Calculated properties

formula, theory, nearest-neighbour C_ads–Co_surf distance [Å], nearest-neighbour C_ads–Si_surf distance [Å], largest C-C bond length inside the adsorbate [Å]
cyclo-C(CCH2)CCHCHCH/CoSi2(110) (Co/Si termination), rev-vdW-DF2, 2.05, 1.85, 1.47